Calculated properties

Q: What does hybrid DFT (HSE06) give for CdHfZn in I4mm?
A: The formation enthalpy is -0.08 eV/atom.

Q: What does hybrid DFT (HSE06) give for Sr2PdPtAs2 in Pc?
A: The formation enthalpy is -1.13 eV/atom.

Task: estimate the r2SCAN+rVV10 result for Cs2ThBr5I in I4mm (remark: doubtful: it includes the strain energy of another functional's geometry).
Answer: formation enthalpy -2.21 eV/atom

Q: What does PET-MAD-S 1.6 (machine-learned potential) give for KBiTe2 in R3m?
A: The formation enthalpy is -0.74 eV/atom.

Task: estimate the hybrid DFT (HSE06) result for Ba3OSe2 in P-3m1.
Answer: formation enthalpy -2.29 eV/atom

Task: estimate the LAK result for TaPt in P4/nmm.
Answer: formation enthalpy -0.73 eV/atom

Task: estimate the LAK result for Ti2InSi in P4/mmm.
Answer: formation enthalpy -0.32 eV/atom

Task: estimate the DFT (PBEsol) result for ZnTlAlSe3Te in P1.
Answer: formation enthalpy -0.47 eV/atom